ordered AlP0.5As0.5 (P3m1), (0001) plane strained biaxially by +1%; r²SCAN (remark: without LO-TO splitting); highest zone-center phonon frequency: 465 cm⁻¹
C3Ge4Si5 (P3m1); r2SCAN+D3(BJ) (remark: doubtful); density of states within about 0.4 eV of the Fermi level: 0.122 states/eV per atom